At the SevenNet-0 (machine-learned potential) level, orthorhombic BaCaBi₂O₄I₂ [Amm2, No. 38] (+1% biaxial strain parallel to (001)) shows a volume of 25 Å³/atom.
According to AM05, tetragonal YNbO₄ (+2.4% biaxial strain parallel to (001)) has a calculated band gap of 3.7 eV. When unstrained YNbO4 (C2/c) is measured, the optical gap is 4.3 eV (luminescence excitation spectrum).